## YRhBN (P4/nmm)
r2SCAN results
reflectance (450 nm): 32 %
reflectance (550 nm): 42 %
reflectance (633 nm): 42 %
reflectance (650 nm): 41 %

## SrAg2ZnGa (#44)
r2SCAN results
nearest neighbours (Ag–Zn): 2.58 Å
nearest neighbours (Zn–Ga): 2.61 Å
nearest neighbours (Sr–Ag): 3.40 Å

## CaMg5S6 (#12)
r2SCAN results
field gradient Vzz (Ca): 0.28 ×10²¹ V/m²
field gradient's asymmetry (Ca): 0.53
quadrupole coupling size (Ca): 0.278 MHz
highest NQR line (Ca): 0.058 MHz

## Cs2Sc2US6 (#12)
r²SCAN+rVV10 results
electron density of states mass: 4.4 m_e
effective density of conduction states at 300 K: 2.3e+20 per cm³
distance to the next conduction band of its spin: 0.24 eV
distance to the conduction bottom of the other spin: 0.49 eV
hole mass: 11 m_e
hole density of states mass: 10 m_e

## MgH4C4O6 (#23)
r²SCAN shifted to the HSE06 gap results
onset of direct absorption at 1 per μm: 6.46 eV
calculated onset above band gap: 0.24 eV
onset of direct absorption at 10 per μm: 6.53 eV
direct absorption at 589 nm: 0.00 per μm
efficiency of an ideal solar cell 0.5 μm thick by direct absorption: 0.0 %

## K2ThMo3O12 (#15)
r2SCAN results
nearest neighbours (Mo–O): 1.72 Å
nearest neighbours (Th–O): 2.33 Å
nearest neighbours (K–O): 2.70 Å

## Ti2Ni2CuAl5 (#127)
r2SCAN results
unscreened plasma energy of free electrons: 2.66 eV
least unscreened plasma energy over polarisations: 2.59 eV
lowest plasmon: 16.77 eV
plasmonic quality −ε1/ε2 at 633 nm: 0.25
sunlight absorbed by an opaque piece: 41 %
daylight through a 10 nm film: 25 %

## KMgBi (#129)
r²SCAN+rVV10 results
mean Bader charge (K): 0.75 e
mean Bader charge (Mg): 1.50 e
mean Bader charge (Bi): -2.24 e

## AlCl4 (#12)
r²SCAN+rVV10 shifted to the HSE06 gap results
refractive index at 589 nm (nearly perpendicular to the ab plane): 1.64
refractive index at 589 nm (along b): 1.65
refractive index at 589 nm (at 9° from a): 1.75

## KHS3 (P21)
r2SCAN results
nearest neighbours (H–S): 1.41 Å
nearest neighbours (S–S): 2.06 Å
nearest neighbours (K–S): 3.18 Å

## WO(PO4) (#15)
r²SCAN+U results
distance to the next valence band of its spin: 0.00 eV

## Hf4RhGa3 (Pmm2)
r2SCAN results
permittivity at 633 nm (ε1): -2.4
permittivity at 633 nm (ε2): 17

## cubic Rb2KYF6
r2SCAN results
volume: 20 Å³/atom

## EuCu4As2 (R-3m)
r2SCAN results
log moment slope with log volume: 0.15
hydrostatic bulk modulus: 89.1 GPa

## ZnPtCl6 (#5)
r²SCAN+rVV10 results
hole density of states mass: 5.0 m_e
effective density of valence states at 300 K: 2.8e+20 per cm³
distance to the next valence band: 0.17 eV

## SrRu2O6 (#162)
r2SCAN results
largest spin moment within a sphere: 1.41 μB
measured: ordered moment = 1.3 μB (for Ru)